DFT results

At the RPBE ΔSCF on r2SCAN+rVV10 geometries level, a C atom (bonded to H, 2 C and Mg; one of 4 alike) of intact adsorbed MgCp2 on clean, distorted cubic TaN(100) surface (0.65 nm⁻² coverage) (remark: its lab check passed, but had no case like this; the thin slab distorts; the surface is metastable, as it has a lower form; partly dissociated, with a bond stretched by over 18%; the slab is probably too thin, so it may be 0.4 eV off) shows a C 1s binding energy (referenced to the Fermi level, calibrated to one measured line) of 285.13 eV.